First-principles data

When the complex formed by F at the O position and N in an interstitial position in monoclinic hafnium oxide (space group P2₁/c) (charge +1, spin 1/2, on the O site with 3 Hf at a mean 2.08 Å, about C1 symmetry, nucleus: O with 4 Hf at 2.13 to 2.27 Å, 2.77 Å from the atom with the most spin) is calculated with PBEsol on HSE06 geometries (remark: this charge is never the stable one), the isotropic ¹⁷O hyperfine coupling a is -13.6 MHz, the axial ¹⁷O hyperfine coupling b (A∥ = a + 2b) is -5.21 MHz, the quadrupole coupling eQVzz/h of ¹⁷O is -0.83 MHz and the net spin on the atom (in its Voronoi cell) is 0.034 electrons. We ran PBEsol on HSE06 geometries on Pt at the Si position in quartz (silica) (space group P3₂21) (charge +1, spin 1/2, about C2 symmetry, nucleus: O with 1 Si at 1.68 Å and 1 Pt at 1.88 Å, 1.88 Å from the atom with the most spin, mean of 2 alike) (remark: the ground state is unsure) and found that its isotropic ¹⁷O hyperfine coupling a is -8.56 MHz, its axial ¹⁷O hyperfine coupling b (A∥ = a + 2b) is -31.2 MHz, its quadrupole coupling eQVzz/h of ¹⁷O is -9.41 MHz and its net spin on the atom (in its Voronoi cell) is 0.178 electrons.